Simulation summary

ωB97M-V/SMD//B3LYP-D4 gives intermediate 1 in the scission of the Si-Ge bond of SiGe (cluster model SiH(SiH₃)₂-GeH₃) by HF in an aqueous medium (3 further explicit waters, etchant at 1 mol/L, associative path; at this point: adduct) a Si–Ge(leaving group) Wiberg bond index of 0.71, a q_IAO(central Si) of 0.41 e, a net atomic charge of the leaving Ge from IAO population analysis of -0.03 e and a bond order (Wiberg) of the new Si–F linkage of 0.29.

ωB97M-V/SMD//B3LYP-D4 gives the first intermediate for Si-Ge bond breaking with aqueous OH⁻ as the etching species (SiGe represented by the SiH(SiH₃)₂-GeH₃ cluster) (3 further explicit waters, etchant at 1 mol/L, associative path; at this point: adduct) a Si–Ge(leaving group) Wiberg bond index of 0.41, a q_IAO(central Si) of 0.52 e, a net atomic charge of the leaving Ge from IAO population analysis of -0.20 e and a bond order (Wiberg) of the new Si–O linkage of 0.51.

ωB97M-V/SMD//B3LYP-D4 predicts that TS3 for Si–Ge cleavage by HF in the SiGe cluster model SiH₂(GeH₃)-GeH₃ in aqueous solution (3 further explicit waters, etchant at 1 mol/L, associative path; at this point: H transfer) has a Si–Ge(leaving group) Wiberg bond index of 0.04, a q_IAO(central Si) of 0.92 e and a net atomic charge of the leaving Ge from IAO population analysis of -0.19 e.

ωB97M-V/SMD//B3LYP-D4 predicts that the first transition state in the aqueous oxidation of the Si-Ge bond of SiH(OH)2-GeH3 (a cluster model of SiGe) by HO2⁻ (3 further explicit waters, etchant at 1 mol/L, multistep oxidation; at this point: Si-O forms) has a Si–Ge(leaving group) Wiberg bond index of 0.88, a q_IAO(central Si) of 1.26 e, a net atomic charge of the leaving Ge from IAO population analysis of 0.12 e and a Wiberg bond order of the Si–O bond being formed of 0.18.

ωB97M-V/SMD//B3LYP-D4 gives the second intermediate in the aqueous cleavage of the Si-Ge bond of SiH(GeH3)(SiH3)-GeH3 (a cluster model of SiGe) by HF (3 further explicit waters, etchant at 1 mol/L, associative path; at this point: with the bond broken and a new group on the center) a Si–Ge(leaving group) Wiberg bond index of 0.06, a q_IAO(central Si) of 0.72 e, a net atomic charge of the leaving Ge from IAO population analysis of -0.25 e and a bond order (Wiberg) of the new Si–F linkage of 0.55.

ωB97M-V/SMD//B3LYP-D4 gives the first TS on the Si–Ge cleavage pathway for water attack on the SiGe model cluster SiH₂(OH)-Ge(GeH₃)₃ in aqueous solution (3 further explicit waters, in pure water, direct path with no adduct; at this point: Si-O forms, Si-Ge breaks and H transfer) a Si–Ge(leaving group) Wiberg bond index of 0.19, a q_IAO(central Si) of 1.31 e, a net atomic charge of the leaving Ge from IAO population analysis of -0.41 e and a Wiberg bond order of the Si–O bond being formed of 0.61.

ωB97M-V/SMD//B3LYP-D4 gives the intermediate in the aqueous oxidation of the Si-Ge bond of Si(OH)3-GeH3 (a cluster model of SiGe) by HO2⁻ (3 further explicit waters, etchant at 1 mol/L, multistep oxidation; at this point: adduct) a Si–Ge(leaving group) Wiberg bond index of 0.79, a q_IAO(central Si) of 1.57 e and a net atomic charge of the leaving Ge from IAO population analysis of 0.09 e.

ωB97M-V/SMD//B3LYP-D4 predicts that the second intermediate in the aqueous oxidation of the Si-Ge bond of SiH(GeH3)(OH)-GeH3 (a cluster model of SiGe) by H2O2 (3 further explicit waters, etchant at 1 mol/L, multistep oxidation; at this point: adduct) has a Si–Ge(leaving group) Wiberg bond index of 0.95, a q_IAO(central Si) of 0.71 e and a net atomic charge of the leaving Ge from IAO population analysis of 0.22 e.

ωB97M-V/SMD//B3LYP-D4 predicts that the first transition state in the aqueous cleavage of the Si-Ge bond of Si(GeH3)(OH)2-GeH3 (a cluster model of SiGe) by two HF (3 further explicit waters, etchant at 1 mol/L, its parts already together, associative path; at this point: Si-F forms) has a Si–Ge(leaving group) Wiberg bond index of 0.92, a q_IAO(central Si) of 1.14 e, a net atomic charge of the leaving Ge from IAO population analysis of 0.19 e and a Wiberg bond order of the Si–F bond being formed of 0.17.

ωB97M-V/SMD//B3LYP-D4 predicts that the first transition state in the aqueous oxidation of the Si-Ge bond of Si(OH)3-GeH3 (a cluster model of SiGe) by peracetic acid (3 further explicit waters, etchant at 1 mol/L, multistep oxidation; at this point: Si-O forms and H transfer) has a Si–Ge(leaving group) Wiberg bond index of 0.80, a q_IAO(central Si) of 1.56 e, a net atomic charge of the leaving Ge from IAO population analysis of 0.11 e and a Wiberg bond order of the Si–O bond being formed of 0.44.

ωB97M-V/SMD//B3LYP-D4 gives the TS1 structure for attack of HF on Si(GeH₃)₂F-GeH₃ (a molecular model of SiGe) leading to Si–Ge cleavage in water (3 further explicit waters, etchant at 1 mol/L, associative path; at this point: Si-F forms and 2 H transfers) a Si–Ge(leaving group) Wiberg bond index of 0.96, a q_IAO(central Si) of 0.69 e, a net atomic charge of the leaving Ge from IAO population analysis of 0.22 e and a Wiberg bond order of the Si–F bond being formed of 0.17.

ωB97M-V/SMD//B3LYP-D4 gives the second transition state in the aqueous oxidation of the Si-Ge bond of SiH2(OH)-Ge(SiH3)3 (a cluster model of SiGe) by HO2⁻ (3 further explicit waters, etchant at 1 mol/L, multistep oxidation; at this point: Ge-O forms, Si-Ge breaks, O-O breaks and H transfer) a Si–Ge(leaving group) Wiberg bond index of 0.52, a q_IAO(central Si) of 1.14 e and a net atomic charge of the leaving Ge from IAO population analysis of -0.37 e.

ωB97M-V/SMD//B3LYP-D4 gives the first TS in the Si-Ge bond-breaking reaction of OH⁻(aq) with the SiGe model cluster Si(GeH₃)F₂-GeH₃ (3 further explicit waters, etchant at 1 mol/L, associative path; at this point: Si-O forms and 2 H transfers) a Si–Ge(leaving group) Wiberg bond index of 0.94, a q_IAO(central Si) of 1.21 e, a net atomic charge of the leaving Ge from IAO population analysis of 0.19 e and a Wiberg bond order of the Si–O bond being formed of 0.12.

ωB97M-V/SMD//B3LYP-D4 gives the first transition state in the aqueous oxidation of the Si-Ge bond of SiHF2-GeH3 (a cluster model of SiGe) by peracetic acid (3 further explicit waters, etchant at 1 mol/L, multistep oxidation; at this point: Si-O forms and H transfer) a Si–Ge(leaving group) Wiberg bond index of 0.93, a q_IAO(central Si) of 1.34 e, a net atomic charge of the leaving Ge from IAO population analysis of 0.16 e and a Wiberg bond order of the Si–O bond being formed of 0.31.

ωB97M-V/SMD//B3LYP-D4 gives the first transition state in the aqueous oxidation of the Si-Ge bond of SiH2(GeH3)-GeH3 (a cluster model of SiGe) by ClO⁻ (3 further explicit waters, etchant at 1 mol/L, multistep oxidation; at this point: Si-O forms) a Si–Ge(leaving group) Wiberg bond index of 0.96, a q_IAO(central Si) of 0.41 e, a net atomic charge of the leaving Ge from IAO population analysis of 0.20 e and a Wiberg bond order of the Si–O bond being formed of 0.17.

ωB97M-V/SMD//B3LYP-D4 predicts that the first TS in the Si-Ge bond-breaking reaction of HF₂⁻(aq) with the SiGe model cluster SiH(GeH₃)₂-GeH₃ (3 further explicit waters, etchant at 1 mol/L, associative path; at this point: Si-F forms and 2 H transfers) has a Si–Ge(leaving group) Wiberg bond index of 0.98, a q_IAO(central Si) of 0.35 e, a net atomic charge of the leaving Ge from IAO population analysis of 0.21 e and a Wiberg bond order of the Si–F bond being formed of 0.17.